First-principles data

Compound & Case & Functional & Remark & Ir vacancy formation energy [eV] \\
\hline
Ir self-diffusion along the coherent interface of Ir(111) with Ru(0001) & 1:1 lattice match, 0° rotation, strains of 0.5% and 0.5% in Ru & PBEsol & the same calculation in r2SCAN missed its lab check; an idealized interface & 1.93 \\